{"formula": "Sn4Ga3MgSr2", "sg": "C222", "case": "Bi substituting for Sn (BiSn) (site 1 of 3), 1 in 12", "xc": "TM", "remark": "doubtful: it includes the strain energy of another functional's geometry", "ΔE_sub [eV]": 0.36}
{"formula": "Al7GaP8", "sg": "P-42m", "case": "Hg substituting for Al (HgAl) (site 2 of 4), 1 in 14", "xc": "MACE-MPA-0 (machine-learned potential)", "ΔE_sub [eV]": 1.77}
{"formula": "AgAuMg2", "sg": "Fm-3m", "case": "Ca substituting for Mg (CaMg), 1 in 16", "xc": "DFT-PBEsol", "ΔE_sub [eV]": 0.19}
{"formula": "Hf3ZrSe3Te5", "sg": "P3m1", "case": "I substituting for Te (site 1 of 5), 1 in 20", "xc": "MS0", "remark": "doubtful: it includes the strain energy of another functional's geometry", "ΔE_sub [eV]": -0.14}
{"formula": "SnZn3Pt4Ca2", "sg": "P-4m2", "case": "In substituting for Zn (InZn) (5-fold site), 1 in 12", "xc": "PET-OMAD-S (machine-learned potential)", "ΔE_sub [eV]": 0.22}
{"formula": "Zn3Zr3N", "sg": "Fd-3m", "case": "Al substituting for Zn (AlZn) (12-fold site), 1 in 12", "xc": "hybrid DFT (HSE06)", "ΔE_sub [eV]": -0.52}
{"formula": "MgAu5Al", "sg": "P4/mmm", "case": "In substituting for Au (12-fold site), 1 in 20", "xc": "hybrid DFT (HSE06)", "ΔE_sub [eV]": 0.17}
{"formula": "Al2InP2As", "sg": "P63mc", "case": "Ge substituting for As (GeAs), 1 in 8", "xc": "PBEsol+D3", "remark": "doubtful: it includes the strain energy of another functional's geometry", "ΔE_sub [eV]": 1.01}
{"formula": "Al9NbTi2", "sg": "I4/mmm", "case": "Sc substituting for Ti (ScTi), 1 in 8", "xc": "DFT-PBEsol", "remark": "doubtful: it relaxed to a cell whose proportions differ from the given one's by over 8%", "ΔE_sub [eV]": 0.27}
{"formula": "Cu2LuLaO2Se2", "sg": "P4mm", "case": "P substituting for O (PO), 1 in 8", "xc": "DFT (r2SCAN)", "ΔE_sub [eV]": 7.91}
{"formula": "stannite-type SnZnCu2Se4", "case": "Au substituting for Cu (AuCu), 1 in 8", "xc": "DFT-PBEsol", "ΔE_sub [eV]": 0.72}
{"formula": "SiS2", "sg": "P21/c", "case": "Bi substituting for Si (BiSi), 1 in 12", "xc": "r2SCAN+D3(BJ)", "ΔE_sub [eV]": 2.86}
{"formula": "NbHf3Sc2N6", "sg": "C2/m", "case": "P substituting for N (PN) (site 1 of 2), 1 in 18", "xc": "DFT (r2SCAN)", "remark": "doubtful", "ΔE_sub [eV]": 3.55}
{"formula": "AlFe3", "sg": "Fm-3m", "case": "Zr substituting for Al (ZrAl), 1 in 8", "xc": "mBEEF", "remark": "doubtful: it includes the strain energy of another functional's geometry", "ΔE_sub [eV]": 1.00}
{"formula": "Ta2ZrBa3O9", "sg": "P4/mmm", "case": "Cl substituting for O (ClO) (site 2 of 4), 1 in 18", "xc": "hybrid DFT (HSE06)", "ΔE_sub [eV]": 4.94}
{"formula": "Zr5Hf3N8", "sg": "R-3m", "case": "Ta substituting for Zr (TaZr) (site 3 of 3), 1 in 10", "xc": "PET-OMat-S (machine-learned potential)", "ΔE_sub [eV]": 1.82}
{"formula": "ZnRb2GeSe4", "sg": "I-42m", "case": "Li substituting for Zn (LiZn), 1 in 4", "xc": "hybrid DFT (HSE06)", "ΔE_sub [eV]": 0.88}
{"formula": "Mg7Sb", "sg": "P-6m2", "case": "Ag substituting for Mg (AgMg) (site 2 of 3), 1 in 42", "xc": "rSCAN", "remark": "doubtful: it includes the strain energy of another functional's geometry", "ΔE_sub [eV]": -0.26}
{"formula": "Al6Sr4O12S", "sg": "I-43m", "case": "Sn substituting for Al (SnAl), 1 in 12", "xc": "DFT-PBEsol", "ΔE_sub [eV]": 5.71}
{"formula": "AgBC4N4", "sg": "P-43m", "case": "Se substituting for N (SeN), 1 in 16", "xc": "PET-OMat-S+D3(BJ) (machine-learned potential)", "ΔE_sub [eV]": 2.32}
{"formula": "FeNaK2O3", "sg": "Cmme", "case": "As substituting for O (AsO) (next to 1 Fe), 1 in 12", "xc": "r2SCAN+rVV10", "ΔE_sub [eV]": 4.43}
{"formula": "Zn4Hg2S3Se3", "sg": "P3m1", "case": "Bi substituting for Hg (BiHg) (site 2 of 2), 1 in 8", "xc": "MACE-MPA-0 (machine-learned potential)", "ΔE_sub [eV]": 0.67}
{"formula": "GaInPSb", "sg": "Cm", "case": "Cd substituting for In (CdIn) (next to 1 P and 3 Sb), 1 in 9", "xc": "SCAN+rVV10", "remark": "doubtful: it includes the strain energy of another functional's geometry", "ΔE_sub [eV]": 0.46}
{"formula": "bcc V", "case": "substitutional Ge impurity (Ge_{V}), 1 in 32", "xc": "DFT (r2SCAN)", "ΔE_sub [eV]": -1.26}